1. La on Nb's site in amorphous Ni60Nb40, mean over sites: r2SCAN (remark: a learned potential made the glass) Bader charge of La 0.95 e, Bader region volume of the La atom 19.0 Å^3, m_La 0 μB, NN distance around La 2.68 Å